Computed values

At the mBEEF level, HfSiGe2O8 (space group #35) (remark: doubtful: it includes the strain energy of another functional's geometry) shows a formation energy from the elements of -2.49 eV atom⁻¹. At the HSE06+D3(BJ) level, AuAsCO (space group P21/m) shows a formation energy from the elements of 0.08 eV atom⁻¹. According to TASK, Al2GaInO6 (space group #148) (remark: doubtful) has a hole eff. mass (directional harmonic avg.) of 1.916 m_0. At the mTASK level, ThAg2Na2S4 (space group #12) shows a hole eff. mass (directional harmonic avg.) of 1.131 m_0. According to hybrid DFT (HSE06), Mg2Zn2Se3Te (space group C2) (on the lattice of Cd2Zn2Se3Te) has a calculated direct gap E_g,dir of 2.564 eV. At the DFT (r2SCAN) level, YMn2GeSi (space group I4mm) (remark: doubtful) shows a formation energy from the elements of -0.59 eV atom⁻¹. According to DFT (r2SCAN), ScZrNi2 (space group Cmmm) has an a-axis lattice constant of 6.357 Å, a lattice parameter b of 6.395 Å, a c-axis length of 3.142 Å, a mass density of 6.591 g/cc, a mean nearest-neighbor separation of 2.748 Å and a mean Zr–neighbor distance (14 nearest neighbors) of 2.930 Å. At the AFQMC level, AlNaO2 (space group #122) shows an E_coh per atom of 5.399 eV atom⁻¹. At the DFT (r2SCAN) level, PbCoTi2 (space group #216) (on the lattice of Ti2CoAl) (remark: without LO-TO splitting) shows a highest-frequency Γ mode without LO–TO splitting of 311 1/cm. At the PET-MAD-S 1.6+D3(BJ) (machine-learned potential) level, Hg3Cd2STe4 (space group #8) shows a lowest optical phonon frequency at Γ (imaginary shown as negative) of 16.37 1/cm. At the DFT (r2SCAN) level, AuAgCs2Te2 (space group #187) (+0.5% uniaxial strain along [0001]) shows an average volume per atom of 37.5 A^3/atom. At the MS2 level, CaLiYIn (space group F-43m) (on the lattice of CaLiScIn) shows an electronic density of states near the Fermi level (within about 0.2 eV) of 0.592 states/eV per atom and an average band velocity magnitude at E_F of 3.849 10⁵ m/s. At the SevenNet-l3i5 (machine-learned potential) level, AgYO (space group #129) (on the lattice of LaAgO) (remark: without LO-TO splitting) shows a highest-frequency Γ mode without LO–TO splitting of 400 1/cm. According to DFT (r2SCAN), ordered Ga0.5Al0.5N (space group #122) (+2.4% biaxial strain in the (100) plane, other dimensions held) has an energy relative to the unstrained structure of 16.56 meV atom⁻¹ and an average in-plane normal stress (+ tensile, − compressive) of 9.907 GPa. According to EAM (force field), hcp Ru (space group P63/mmc) (+3% uniaxial strain along [0001], other dimensions held) (remark: without LO-TO splitting) has a highest-frequency Γ mode without LO–TO splitting of 348 1/cm. According to hybrid DFT (HSE06), Sc3InN2As2 (space group #156) (remark: doubtful) has a calculated direct gap E_g,dir of 0.230 eV.